* amorphous InGaZnO₄ with a low mass density of 5.24 g cm⁻³, O atom (neighbours Zn at 1.84 Å (which has 4 O), In at 2.09 Å (5 O), In at 2.14 Å (5 O); 2.79 Å from the defect) at an O vacancy (charge +2; the missing O was bonded to 1 Ga and 3 Zn; nearest metals Zn at 1.8 Å, Ga at 2.0 Å, Zn at 2.8 Å, Zn at 2.8 Å and In at 3.5 Å): r2SCAN with a full core hole (remark: such values missed their lab check; a learned potential made the glass; includes a lasting rearrangement of the glass) shift of the onset of the O K-edge absorption (relative to the same atom without the defect) -0.44 eV, shift of the centroid of the O K-edge absorption (relative to the same atom without the defect) 0.16 eV
* α-quartz SiO2 (space group P3221), interstitial C, charge 0, atom: Si with 3 O at 1.61 Å and 1 C at 1.87 Å, 1.9 Å from the defect: PBEsol ΔSCF on r2SCAN geometries (remark: such values missed their lab check; the frozen core may make Si's shifts 10 to 20% too large) core-level Si 2p binding-energy shift (relative to the perfect crystal) -0.75 eV